First-principles data

DFT-PBEsol run on TaAlB4 (space group P6/mmm, No. 191) finished: elastic stiffness c33 = 435.2 GPa, elastic stiffness c44 = 106.3 GPa, Poisson's ratio (Voigt–Reuss–Hill average) = 0.186, polycrystalline longitudinal elastic wave velocity v_l = 7.732 km/s, shear sound speed (polycrystalline) = 4.803 km/s, Debye characteristic temperature from elastic data = 764.2 K
DFT-PBEsol run on ordered SrGa0.5Al3.5 (space group P-4m2, No. 115) finished: atomic volume = 21.6 Å^3/atom
DFT-HSE06 run on rock-salt ScSe (space group Fm-3m), +2% biaxial strain in the (001) plane finished: lowest optical phonon frequency at Γ (imaginary shown as negative) = 215.8 cm⁻¹
SG4 run on ordered Ga0.2In0.8As0.6P0.4 (space group R3m, No. 160) (remark: without LO-TO splitting) finished: highest-frequency Γ mode without LO–TO splitting = 320 cm⁻¹
rigid-ion Morse (force field) run on LiNbO3-type ZnGeO3 (space group R3c) finished: atomic volume = 9.4 Å^3/atom
r2SCAN+D3(BJ)-ATM run on CaO3 (space group Aea2, No. 41) finished: atomic volume = 11.9 Å^3/atom
DFT-PBEsol run on YPdZn (space group Cmcm) finished: polycrystalline longitudinal elastic wave velocity v_l = 4.513 km/s, shear sound speed (polycrystalline) = 2.289 km/s, Debye characteristic temperature from elastic data = 286.9 K
DFT (LDA) run on TiCu2Al (space group Fm-3m) finished: lowest optical phonon frequency at Γ (imaginary shown as negative) = 146.3 cm⁻¹
MACE-MPA-0 (machine-learned potential) run on TaCoIrAl (space group Pmmm, No. 47) finished: lowest optical phonon frequency at Γ (imaginary shown as negative) = 76.27 cm⁻¹
LDA+SOC run on MnPt3 (space group Pm-3m), on the lattice of MnFe3 finished: total magnetic moment per atom = 0.97 μB/atom [experimental value: unstrained MnPt3 (Cu3Au type, Pm-3m): saturation moment per atom = 1.03 μB (77 K)]
BLYP run on K2UO4 (space group I4/mmm) finished: mean high-frequency relative permittivity = 3.772, isotropically averaged refractive index n(λ → ∞) = 1.942, optical birefringence (extraordinary minus ordinary) = -0.279
DFT-HSE06 run on HfNi2Si2 (space group I4/mmm), -2% uniaxial strain along [001] finished: DOS within ~0.2 eV of E_F = 0.326 states/eV per atom, strain energy E_s = 2.599 meV/atom, uniaxial stress (tension positive) = -3.147 GPa
DFT-PBEsol run on Ni2AuCu3 (space group P4/mmm, No. 123) finished: lowest optical phonon frequency at Γ (imaginary shown as negative) = 99.16 cm⁻¹
BEEF-vdW run on ordered CdSi0.5Ge0.5PBi (space group C2, No. 5) finished: enthalpy of formation = 0.10 eV/atom
DFT-PBEsol run on Ba2Ga2O5 (space group C2/m) finished: Debye characteristic temperature from elastic data = 378.2 K
DFT-HSE06 run on layered LiMoO2 (space group R-3m, No. 166) finished: lowest optical phonon frequency at Γ (imaginary shown as negative) = 256.7 cm⁻¹